Simulation summary

1. SnPb₅Te₆ (C2/m, No. 12), (010)-oriented surface, 6.8 Å film: BEEF-vdW work function φ 4.38 eV
2. CdZnO2 (Cm), neutral O vacancy (site 7 of 8), 32-atom cell: PBEsol computed max. energy gap near EF 0.520 eV, computed energy of the lowest unoccupied state relative to the highest occupied state 0.520 eV
3. Sn₂TiZr₂Se₁₀ (P3m1, No. 156), Sb on the Sn site (site 1 of 2), 1 in 6: LDA (remark: doubtful: it includes the strain energy of another functional's geometry) energy of substitution 0.65 eV
4. Al₄Fe₅W (P4/mmm, No. 123): PET-OMat-S (machine-learned potential) E_f -0.27 eV/atom
5. Al₂Nb₃ (P4/mbm, No. 127): HSE12s computed band gap 0.00 eV
6. K2PtTeSe (C2/m): MS-PBEl cell volume per atom 31.4 A^3/atom
7. Al₃AuRh₂Zr₃ (P6̄2m, No. 189), neutral vacant Al site, 27-atom cell: WC density of states within about 0.4 eV of the Fermi energy 0.490 states/eV per atom
8. Sc₂LaNO₂ (P3̄m1, No. 164), (112̄0)-oriented surface, 9.7 Å film: r2SCAN computed band gap 0.00 eV